First-principles data

The Si-vacancy pair (SiZn–VZn) in wurtzite ZnO (space group No. 186) (charge +1, spin 1/2, about C1 symmetry, nucleus: Zn with 4 O at 1.94 to 2.00 Å, 2.0 Å from the atom with the most spin, the higher in isotropic coupling's size of 2 such) was studied in PBEsol on HSE06 geometries (remark: the isotropic part lacks core polarization), where its isotropic hyperfine coupling constant of ⁶⁷Zn equals -14.6 MHz and its ⁶⁷Zn anisotropic hyperfine constant b (A∥ = a + 2b) equals -2.31 MHz.